* AlB2-type tantalum diboride, substitutional niobium impurity at the tantalum site, 1 in 8: r2SCAN meta-GGA density of states N(E) averaged over approximately E_F ± 0.4 eV 0.300 states/eV per atom
* MgZnBi, sheet: DFT (PBEsol) (remark: doubtful) work function 3.93 eV